First-principles data

Crystal & Space group & System & Functional & Result \\
\hline
(311)-oriented cubic LiAlSi surface & F$\bar{4}$3m & outermost layer half a layer of Si, subsurface Al and, on the other side, outermost layer half a layer of Si, subsurface Li & r2SCAN meta-GGA & average surface energy 1.31 J m-2; average isotropic surface stress (positive = tensile) 1.0 N/m \\
(100)-oriented cubic YRu$_{4}$P$_{12}$ surface & Im$\bar{3}$ & outermost layer YP$_{4}$, subsurface 4 P and, on the other side, outermost layer 4 P, subsurface 4 Ru & r2SCAN meta-GGA & average surface energy 1.34 J m-2; average isotropic surface stress (positive = tensile) -0.4 N/m \\
(110)-oriented tetragonal Ti$_{5}$Si$_{3}$ surface & I4/mcm & outermost layer 2 Ti, subsurface Ti$_{2}$Si$_{2}$ and, on the other side, outermost layer Si, subsurface Ti$_{4}$Si$_{2}$ & r2SCAN meta-GGA & average surface energy 2.25 J m-2; average isotropic surface stress (positive = tensile) 1.3 N/m \\
TiPdGe & P-62m & (0001) surface, ending in Pd3Ge2 over Ti3Ge and, on the other side, ending in Ti3Ge over Pd3Ge2 & r2SCAN meta-GGA & average surface energy 2.04 J m-2; average isotropic surface stress (positive = tensile) 1.8 N/m \\
(101)-oriented tetragonal Ba$_{6}$Fe$_{8}$S$_{15}$ surface & I4/m & outermost layer Fe, subsurface 3 S and, on the other side, outermost layer S, subsurface BaFeS$_{2}$ & r2SCAN meta-GGA & average surface energy 0.53 J m-2; average isotropic surface stress (positive = tensile) 0.3 N/m \\
(001)-oriented monoclinic MnP$_{2}$O$_{6}$ surface & C2/c & outermost layer 2 O, subsurface O and P & r2SCAN+U & average surface energy 0.80 J m-2; onset of empty surface states below the bulk CB edge 0.37 eV; average isotropic surface stress (positive = tensile) -0.1 N/m \\
(0001)-oriented hexagonal ordered W$_{0.75}$Mo$_{0.25}$S$_{2}$ surface & P$\bar{6}$m2 & outermost layer S, subsurface W, S, S and Mo and, on the other side, outermost layer S, subsurface W, S, S, W, S, S and Mo & r2SCAN+rVV10 & average surface energy 0.20 J m-2; cleavage energy E$_{cl}$ 24.7 meV Å⁻²; average isotropic surface stress (positive = tensile) 0.0 N/m \\
(001)-oriented tetragonal Sm$_{2}$BiO$_{2}$ surface & I4/mmm & outermost layer Sm, subsurface 2 O and, on the other side, outermost layer Bi, subsurface Sm & r2SCAN meta-GGA & average surface energy 1.29 J m-2; average isotropic surface stress (positive = tensile) -0.4 N/m \\